Simulation summary

## chlorinated monoclinic HfO2(-111) with 2.3 terminal and 6.9 bridging Cl per nm², recoil ejection of Cl from the surface, single trajectory, 9.236 eV given to the Cl on top of the slab (1 Cl-Hf bond to the surface), directed 50° off the outward normal along a random unobstructed azimuth, 1.31 nm² lateral cell, 0 K
r²SCAN molecular dynamics results
maximum attractive force on the departing Cl atom: 1.74 eV/Å
vertical rise Δz of Cl at maximum force: 0.46 Å
zenith angle of the direction of travel as the ejected Cl clears the surface: 63 deg
in-plane kinetic energy of Cl on leaving the surface: 3.81 eV
slab KE as Cl clears the surface: 0.56 eV
largest slab-atom displacement at the moment the ejected Cl comes clear: 0.37 Å

## initially bare amorphous InGaZnO4 surface modified by 6.0 added HCl per nm², recoil ejection of Cl from the surface, 5.093 eV Cl recoil perpendicular to and away from the surface, site 0.59 Å below the outermost atom, 1 Cl–Zn surface bond, cell area 1.16 nm², 0 K, one run
r²SCAN molecular dynamics results
remark: a learned potential made the glass
maximum attractive force on the departing Cl atom: 1.88 eV/Å
vertical rise Δz of Cl at maximum force: 1.03 Å
zenith angle of the direction of travel as the ejected Cl clears the surface: 26 deg
in-plane kinetic energy of Cl on leaving the surface: 0.21 eV
slab KE as Cl clears the surface: 0.31 eV
largest slab-atom displacement at the moment the ejected Cl comes clear: 1.49 Å

## initially clean Ge(100)-p(2×2) (asymmetric dimers) with 6.3 HCl/nm² added, recoil ejection of Cl from the surface, 4.796 eV Cl recoil perpendicular to and away from the surface, outermost site, 1 Cl–Ge surface bond, cell area 1.28 nm², 0 K, one run
r²SCAN molecular dynamics results
maximum attractive force on the departing Cl atom: 2.44 eV/Å
vertical rise Δz of Cl at maximum force: 0.60 Å
zenith angle of the direction of travel as the ejected Cl clears the surface: 30 deg
in-plane kinetic energy of Cl on leaving the surface: 0.15 eV
slab KE as Cl clears the surface: 0.40 eV
largest slab-atom displacement at the moment the ejected Cl comes clear: 1.39 Å